Calculated properties

* Σ3(112) CSL boundary in Mo hosting oxygen in interstitial void no. 1: r2SCAN segregation energy per defect -1.80 eV, grain-boundary free volume 0.585 angstrom
* Σ3 (111) twin boundary in rhodium with fluorine replacing the host atoms at one spacious site and one crowded site per 3 boundary unit cells: r2SCAN grain-boundary free volume 1.34 angstrom, resistance-area product 0.652 fΩ m²
* Si diffusion step along Si(0)-Si(II)-O at the Si(001)-SiO2 boundary (structure A, entry 38, 2.34 Å Si-Si bond, 143° Si-O-Si angle): r2SCAN (CP2K, relaxed, arrangements: 3) E_form vs. the atom in crystalline Si 4.01 eV
* Co Σ11(113) GB with P substituted at its most open site: r2SCAN (VASP, cutoff ev: 450, mesh ang: 32) segregation energy per defect -0.21 eV
* antimony diffusing via Si⁰–Si³⁺–O at the SiO2/Si(001) interface (model A, entry 5, Si–Si bond length 2.33 Å, Si–O–Si bond angle 131°): HSE06 (CP2K, on relaxed structures) reaction energy ΔE for the diffusion step 1.54 eV
* wide sample 3 of the a-Ti0.50(Si,Ge)0.50/Si0.5Ge0.5 contact stack with S in place of Ge in the film (site 3, coordination shell of 4 Ti and 3 Si): r2SCAN (VASP, unrelaxed, k points: 3) ΔE_seg (bulk reference) -1.51 eV, change in n-type Schottky barrier height -0.021 eV
* S migration along Si³⁺–O–Si⁴⁺ in model C of the Si(110)/SiO2 interface (across site 12, Si–O–Si bond angle 136°): HSE06 (VASP, on relaxed structures) E_form vs. the atom in crystalline Si 2.88 eV
* As migration along Si¹⁺–Si²⁺–O in model A of a thick, rough Si(001)/SiO2 interface (entry 16, Si–Si bond length 2.37 Å, Si–O–Si angle 136°): r2SCAN (VASP, relaxed, arrangements: 3, test path: True) hopping barrier 1.81 eV
* Pb migration along Si¹⁺–O–Si⁴⁺ at the Si(110)/SiO2 interface (model A, crossing 28, Si–O–Si angle 150°): HSE06 (CP2K, on relaxed structures, arrangements: 3) reaction energy ΔE for the diffusion step 0.880 eV
* Ir Σ11(113) GB with P substituted at its most open site: r2SCAN segregation energy per defect -1.67 eV, grain-boundary energy γGB -1.58 J/m^2, grain-boundary free volume 1.30 angstrom, resistance-area product 1.305 fΩ m²
* Sb in a void on the film side of the a-Ti0.50Si0.50/Si interface (wide sample 7, site 2, coordinated by 3 Ti and 6 Si): a tunnelling model on HSE06+SOC decimal logarithm of the specific contact resistivity in ohm cm² -8.87
* a Σ5(210) grain boundary in Mo: r2SCAN (CP2K, on a learned potential's structure, mesh ang: 45, transmission mesh ang: 260) resistance-area product 0.856 fΩ m²
* substitutional phosphorus impurity at the amorphous-Ti0.50Si0.50-on-Si contact (sample 26, atomic plane 2, Si site 2, first shell of 1 Ti and 4 Si): HSE06 (VASP, unrelaxed, k points: 2) ΔE_seg (bulk reference) -0.37 eV, change in n-type Schottky barrier height -0.142 eV
* Cu Σ5(210) grain boundary with S at both interstitial site 1 and the loose substitutional site: r2SCAN segregation energy per defect -1.42 eV, grain-boundary free volume 2.88 angstrom
* Σ3(112) copper grain boundary containing a compressed-site vacancy: r2SCAN (CP2K, on a learned potential's structure, mesh ang: 28, transmission mesh ang: 130) resistance-area product 0.107 fΩ m²
* oxygen adlayer formed by exposing Pt(111) to 1 langmuirs of O2 at 250 K: kinetic Monte Carlo on r2SCAN (VASP) O_ads coverage 0.03 ML